{"formula": "HfZrO4", "sg": "Pc", "case": "vacancy of O next to a vacancy of O, polar orthorhombic phase, Hf and Zr in alternate (001) planes, charge +1, spin 1/2, on the O site with 1 Hf and 2 Zr at a mean 2.11 Å and the O site with 2 Hf and 2 Zr at a mean 2.19 Å, about C1 symmetry, nucleus: Hf with 6 O at 2.03 to 2.24 Å, 3.91 Å from the atom with the most spin", "xc": "DD-PBE0 on HSE06 geometries", "remark": "the isotropic part lacks core polarization", "isotropic ¹⁷⁷Hf hyperfine coupling a [MHz]": 87.1, "axial ¹⁷⁷Hf hyperfine coupling b (A∥ = a + 2b) [MHz]": 7.55}
{"formula": "first transition state in the aqueous cleavage of the Si-O bond of Si(OH)3-OSi(OH)3 (a cluster model of SiO2) by HO2⁻ (keeping its O-O bond)", "case": "3 further explicit waters, etchant at 1 mol/L, associative path; at this point: Si-O forms and H transfer", "xc": "B3LYP-D4/C-PCM", "Si-O distance (bond to the leaving group) [Å]": 1.633, "magnitude of the imaginary frequency [cm-1]": 160, "Si-O distance (forming bond) [Å]": 2.380, "angle between the forming bond and the bond to the leaving group [degrees]": 85}
{"formula": "clean Cu(111) surface", "case": "reaction EtI → C2H4I* + H* (by C-H scission; EtI = iodoethane), 0.88 nm² supercell, gas pressure 10 Pa", "xc": "transition-state theory on rev-vdW-DF2//r²SCAN+rVV10", "remark": "this method missed its lab check on sticking probabilities; a lower path may exist; assumes that the H is carried off; with estimated vibrations", "log10 of the net rate per site in s⁻¹, ignoring competing reactions (150 °C)": -8.5, "log10 of the net rate per site in s⁻¹, ignoring competing reactions (250 °C)": -6.6, "log10 of the net rate per site in s⁻¹, ignoring competing reactions (350 °C)": -5.2, "log10 of the net rate per site in s⁻¹, ignoring competing reactions (450 °C)": -4.2}
{"formula": "gaseous bis(acetylacetonato)tin (Sn(acac)2)", "case": "C atom (bonded to O and 2 C; one of 4 alike), isolated molecule", "xc": "HSE06 ΔSCF on r²SCAN+rVV10 geometries", "core-level C 1s binding energy (from the vacuum level, calibrated to one measured line) [eV]": 292.48, "core-level C 1s binding-energy shift (relative to C bonded to 4 H in gaseous CH4) [eV]": 1.64}
{"formula": "a-InGaZnO4 (cooling rate 270 K/ps)", "case": "O atom (of a hydroxyl; neighbours Zn at 1.96 Å (which has 4 O), Zn at 1.99 Å (4 O), Zn at 2.16 Å (5 O); H at 0.990 Å; 0.99 Å from the defect) at an O vacancy holding two H (charge +2; as one H on metal and a hydroxyl; the missing O was bonded to 2 Ga and 1 Zn; nearest metals Ga at 1.8 Å, Zn at 1.9 Å, Ga at 2.4 Å, In at 2.8 Å and Zn at 3.6 Å)", "xc": "DFT-r2SCAN", "remark": "not checked against measurements; a learned potential made the glass; includes a lasting rearrangement of the glass; without the cell's charged background, about 0.2 eV higher per unit of positive charge; with the core hole its sign may differ", "initial-state O 1s binding-energy shift (relative to its element's mean in the defect-free film) [eV]": 1.41, "initial-state O 1s binding-energy shift (relative to the same atom without the defect) [eV]": 1.76}
{"formula": "gas-phase dissociative ionization e⁻ + NMe2Pr → (CH3)2NCH2CH2⁺ (rearranged) + CH3 + 2 e⁻", "case": "parent molecule: N,N-dimethylpropylamine", "xc": "CCSD(T)//ωB97X-D3(BJ)", "thermochemical threshold energy at 0 K [eV]": 8.45}
{"formula": "aqueous-phase acidic hydrolysis of the silicon–nitrogen bond by H3O⁺ in silicon nitride modeled as the Si(OH)3-NH2 cluster", "case": "6 additional explicit H₂O, etchant at 1 mol L⁻¹, alternative pathway (associative) rather than the lowest found", "xc": "r²SCAN-D4/SMD//B3LYP-D4", "remark": "this method missed its lab check; ωB97M-V's Si-N barriers are far below those from measured etch rates", "Gibbs energy barrier at 25 °C (largest rise from the reactants or any minimum reached first) [kJ/mol]": 29.1}
{"formula": "iodine–bismuth neutral-atom pair in isolation", "case": "lowest electronic state found, positive when Bi carries the partial positive charge", "xc": "scalar-relativistic r²SCAN", "dipole moment (2.6 Å apart) [D]": 1.41}
{"formula": "CoSi2", "sg": "Fm-3m", "case": "freestanding 1.84-nm-thick (111)-oriented thin film, slab of 18 atomic layers cleaved to leave Si 0.77 Å above the underlying Co plane on each face, upper face carrying an ordered array of 8.2 O adatoms per nm²", "xc": "RPBE on rescaled r²SCAN geometries", "remark": "not checked against measurements", "adsorption energy per O atom (against ½ O2, negative if bound, without zero-point energy) [eV]": -2.22}
{"formula": "amorphous AlN network", "case": "one Kr atom, lowest-energy interstitial site of one cell, centre 0.79 Å from the nearest pristine host atom, shortest contact with the host Kr···Al 2.55 Å", "xc": "r²SCAN+rVV10", "remark": "not checked against measurements; a learned potential made the glass; bonds of the glass change", "solution energy (from the free gas, negative if bound) [eV]": 3.65, "zero-point correction to the solution energy [eV]": 0.03}
{"formula": "α-quartz GeO2", "sg": "P3_121", "case": "v_O, charge +2, atom: O with 3 Ge at 1.87 to 1.93 Å, 1.9 Å from the defect", "xc": "DFT-r2SCAN", "Bader charge of O (ground state) [e]": -1.28, "change in the Bader charge of O (from the perfect crystal) [e]": -0.02}
{"formula": "the reaction TaH2Cp2* → TaHCp2* + H* on Si-terminated TaSi2(10-12)", "xc": "harmonic transition-state theory on RPBE//rev-vdW-DF2", "remark": "the barrier may be too low, as DFT didn't follow the whole path; the barrier may be far too high, as the path may not begin at the reactant's lowest pose", "log10 of the forward rate constant in s⁻¹ (200 °C)": 5.1, "log10 of the forward rate constant in s⁻¹ (300 °C)": 6.6, "log10 of the forward rate constant in s⁻¹ (400 °C)": 7.6, "log10 of the backward rate constant in s⁻¹ (300 °C, per site at unit coverages)": 7.6}
{"formula": "benzene adsorbed on TiN(111), with a full layer of O in the places of the next N, and H on one O in three", "case": "undissociated, 1.08 molecules/nm²", "xc": "r²SCAN+rVV10", "remark": "an idealized termination", "deformation energy of the surface [eV]": 0.01, "deformation energy of the adsorbate [eV]": 0.01, "interaction energy of the deformed adsorbate and surface [eV]": -0.57, "nonlocal dispersion term of the adsorption energy [eV]": -0.35}
{"formula": "wurtzite ZnO alloyed with Mg at 58.3% of the cation sites", "case": "stress-free, Mg28Zn20O48 SQS supercell, one configuration, monodomain", "xc": "DFT-HSE06", "remark": "not checked against measurements", "piezoelectric constant e33 [C/m²]": 1.47, "piezoelectric constant e31 [C/m²]": -0.61, "piezoelectric constant e15 [C/m²]": -0.42, "piezoelectric constant e31,f of a clamped film [C/m²]": -1.41}
{"formula": "intermediate of the gas-phase ligand exchange Ir(acac)(CO)2 + Si2H6 → IrH(CO)2 + CH3C(O)CHC(CH3)OSiH2SiH3", "case": "singlet, whose only reacting bonds are the old Ir-O and the new Ir-H; acac: acetylacetonate", "xc": "PBE0-D3(BJ)//ωB97X-D3(BJ)", "remark": "not checked against measurements", "enthalpy at 298 K relative to the separated reactants [kJ/mol]": -41.1}
{"formula": "amorphous indium zinc oxide with an atomic In:Zn ratio of 5:1", "case": "In atom (bonded to 5 O at 2.10 to 2.33 Å), defect-free quenched configuration #1", "xc": "HSE06 on r²SCAN geometries", "remark": "such values missed their lab check, which had only other elements; a learned potential made the glass", "quadrupole coupling C_Q of ¹¹⁵In [MHz]": -296}